Calculations on bis(tert-butylimido)bis(dimethylamido)molybdenum adsorbed on w-CoO(0001) with a bridging OH density of 5.7 × 10¹⁴ cm⁻² (Co native oxide model) (1.40 nm² cell) with r2SCAN+rVV10 yield a minimum Mo(molecule)–O(surface) distance of 2.28 Å, a minimum N(molecule)–Co(surface) distance of 2.12 Å, a minimum N(molecule)–H(surface) distance of 2.00 Å, a largest Mo-N bond stretch on adsorption of 9 % and a net QTAIM (Bader) charge of the adsorbed species of 0.06 e.